DFT results

HfZrO4 (Pc), vacancy of O next to a vacancy of Zr, on the O site with 2 Hf + 2 Zr neighbours at a mean 2.19 Å, net spin 0 μB at charge +2 and 1 μB at charge +1, in a metastable form at charge +1 by DD-r²SCAN (remark: a lower electronic state was found; the host also self-traps holes; such values missed their lab check) → vertical optical ionization energy, hole to the valence band, initial charge state +2 5.83 eV
alpha-quartz silicon(IV) oxide, complex of a N atom occupying an O lattice site and interstitial F (N_O–Fᵢ), spin state with total moment 0 μB for defect charge 0 and 1 μB for defect charge -1 by DD-r²SCAN (remark: a lower electronic state was found; such values missed their lab check) → vertical absorption energy for exciting an electron from the defect at charge -1 to the conduction band 8.64 eV, vertical photoluminescence energy for hole capture at charge -1 1.94 eV
zinc blende ZnTe, interstitial H (Hᵢ), spin state with total moment 1 μB for defect charge 0 and 0 μB for defect charge -1 by HISS (remark: one charge is never the lowest (negative U); such values missed their lab check) → vertical optical ionization energy, hole to the valence band, initial charge state 0 2.62 eV
wurtzite ZnO (P63mc), P on O's site, net spin 1 μB at charge 0 and 0 μB at charge -1 by r2SCAN (remark: such energies were too low in their lab check) → vertical absorption energy for exciting an electron from the defect at charge -1 to the conduction band 0.77 eV, vertical photoluminescence energy for hole capture at charge -1 0.49 eV
wurtzite beryllium monoxide, B atom occupying a Be lattice site (B_Be), N↑ − N↓ equivalent to 1 μB at q = -2 and 0 μB at q = -3, higher-lying local minimum at q = -2 by DD-r²SCAN (remark: one charge is never the lowest (negative U); such values missed their lab check) → vertical absorption energy for exciting an electron from the defect at charge -3 to the conduction band 5.05 eV, vertical photoluminescence energy for hole capture at charge -3 6.67 eV
tetragonal strontium titanium trioxide, Mo atom occupying a Ti lattice site (Mo_Ti), spin state with total moment 1 μB for defect charge +1 and 2 μB for defect charge 0 by HSE06 (remark: depends on the cell's size; may include a distortion of the host itself; such energies were too low in their lab check) → vertical absorption energy for exciting an electron from the defect at charge 0 to the conduction band 1.49 eV, vertical photoluminescence energy for hole capture at charge 0 1.86 eV
4H-carborundum, complex of an As atom occupying a Si lattice site and a P atom occupying a C lattice site (As_Si–P_C), h site of C, k site of Si, net magnetization 0 μB in the +2 charge state and 1 μB in the +1 charge state, +2 charge state in a metastable structure by HSE06 (remark: the same atoms are lower as another defect; one charge is never the lowest (negative U); the pair isn't bound at some charges; such energies were too low in their lab check) → vertical absorption energy for exciting an electron from the defect at charge +1 to the conduction band 1.34 eV, vertical photoluminescence energy for hole capture at charge +1 1.80 eV
orthorhombic hafnium(IV) oxide (HfO₂) (Pca2₁), Zr atom occupying a Hf lattice site (Zr_Hf), spin state with total moment 0 μB for defect charge 0 and 1 μB for defect charge -1 by r2SCAN (remark: such energies were too low in their lab check) → vertical absorption energy for exciting an electron from the defect at charge -1 to the conduction band 1.01 eV, vertical photoluminescence energy for hole capture at charge -1 3.92 eV
beta-Ga2O3 (C2/m), P on O's site, on the O site with 3 Ga neighbours at a mean 1.91 Å, net spin 0 μB at charge +1 and 1 μB at charge 0, in a metastable form at charge +1 by HISS (remark: a lower electronic state was found; one charge is never the lowest (negative U); such values missed their lab check) → vertical absorption energy for exciting an electron from the defect at charge 0 to the conduction band 4.18 eV
zinc blende gallium monoarsenide, native As interstitial (Asᵢ), N↑ − N↓ equivalent to 1 μB at q = 0 and 0 μB at q = -1, higher-lying local minimum at q = 0 by r2SCAN (remark: such energies were too low in their lab check) → vertical absorption energy for exciting an electron from the defect at charge -1 to the conduction band 0.51 eV, vertical photoluminescence energy for hole capture at charge -1 0.45 eV
rutile titanium(IV) oxide, Ni atom occupying a Ti lattice site (Ni_Ti), spin state with total moment 1 μB for defect charge -1 and 2 μB for defect charge -2 by DD-r²SCAN (remark: depends on the cell's size; the host also self-traps holes; such values missed their lab check) → vertical optical ionization energy, hole to the valence band, initial charge state -1 2.00 eV
rutile tin(IV) oxide (P4₂/mnm), Au atom occupying a Sn lattice site (Au_Sn), spin state with total moment 1 μB for defect charge 0 and 2 μB for defect charge -1 by r2SCAN (remark: the spin is unsure; one charge would lose its carrier to a band; such energies were too low in their lab check) → vertical absorption energy for exciting an electron from the defect at charge -1 to the conduction band 0.82 eV, vertical photoluminescence energy for hole capture at charge -1 0.96 eV